Crystal; System; Theory; Remark; Tantalum 4f7/2 electron binding energy below the Fermi level after calibration against a single experimental peak [eV]
bare, distorted (100) surface of cubic TaN; "surface Ta atom (bonded to 5 N, and to Cl of the adsorbate; 0.6 Å below the adsorbate-free surface's top heavy atom) beside reacted ClF3 (split into Cl (on Ta) and 3 × F (on Ta)), adsorbate coverage of 0.65 per nm²"; RPBE ΔSCF on r²SCAN+rVV10 geometries; "its lab check passed, but had no case like this; the thin slab distorts; the surface is metastable, as it has a lower form; the slab is probably too thin, so it may be 0.4 eV off; its calibration, in a metal, may not carry over; other products may be lower"; 24.02